DFT results

| compound | symmetry | theory | density of electronic states g(E) within roughly 0.4 eV on either side of the Fermi level [states/eV per atom] | spin polarisation in the vicinity of the Fermi level [%] | maximum atom-resolved spin moment [μB] |
|---|---|---|---|---|---|
| trigonal Pd₂PtFe₉ | P3̄m1 | PBEsol | 1.187 | -38.28 | 2.664 |